According to r²SCAN, Be4TlAs3 in P4/mmm has an E_f of -0.15 eV atom⁻¹.

At the r²SCAN level, cubic LiZr2S4 in Fd-3m shows an E_f of -1.80 eV atom⁻¹.

According to r²SCAN, orthorhombic Ni3O4 in Cmmm has an E_f of -1.12 eV atom⁻¹.

According to r²SCAN, hexagonal Tc2Os in P63/mmc has an E_f of -0.05 eV atom⁻¹.

At the HSE06 level, monoclinic BaCuSbSe3 in Cc shows an E_f of -0.96 eV atom⁻¹.

According to r²SCAN, tetragonal BaPd3P in P4/nmm has an E_f of -0.81 eV atom⁻¹.

When Ga2Se3 (phase not stated) is measured, the formation enthalpy is -405.85 kJ/mol, or -0.84127 eV/atom (298 K). At the r²SCAN level, rhombohedral Ga2Se3 in R3m shows an E_f of -0.61 eV atom⁻¹.

At the r²SCAN level, rhombohedral Na2TlBiSe4 in R-3m shows an E_f of -0.76 eV atom⁻¹.

At the GGA-PBEsol level, tetragonal TcRuAl2 in P4/nmm shows an E_f of -0.55 eV atom⁻¹.

At the r²SCAN level, tetragonal KNaB10C2 in P4/nmm shows an E_f of -0.20 eV atom⁻¹.

At the r²SCAN level, tetragonal CaZnAsH in P4/nmm shows an E_f of -0.75 eV atom⁻¹.

Experimentally, Sr2MgSi2O7 (P-421m) has a formation enthalpy of -921.74 kcal/mol (298 K). At the r²SCAN level, Sr-åkermanite (Sr2MgSi2O7) in P-421m shows an E_f of -3.25 eV atom⁻¹.

At the rev-vdW-DF2 level, Rb2Au2Cl5 in P-1 shows an E_f of -1.14 eV atom⁻¹.

At the LDA level, orthorhombic LaRhGe in Pnma shows an E_f of -0.93 eV atom⁻¹.

According to r²SCAN, monoclinic Ti5O9(OH)2 in C2 has an E_f of -2.92 eV atom⁻¹.

According to r2SCAN+rVV10, orthorhombic Na2BeF4 in Pnma has an E_f of -3.27 eV atom⁻¹.